According to r²SCAN, H6RhSc (space group R-3m, rhombohedral) (cell parameters taken from YRhH6) has a mean distance to the nearest neighbour of 1.736 Å and a mean distance from the Sc site to its 12 nearest neighbours of 2.416 Å. According to SevenNet-l3i5 (machine-learned potential), IrTi7 (space group I4/mmm) (remark: doubtful: it relaxed to a cell whose proportions differ from the given one's by over 8%) has a bulk modulus of 88 GPa. At the MACE-MPA-0 (machine-learned potential) level, Ga2SeTi6 (space group Fm-3m, cubic) shows a longitudinal speed of sound in a polycrystal of 5.268 km/s, a transverse speed of sound in a polycrystal of 2.314 km/s and an elastic Debye temperature of 297.1 K. According to MACE-MPA-0 (machine-learned potential), Br5IrK2 (space group P4/mmm, tetragonal) has a bulk modulus of 11 GPa.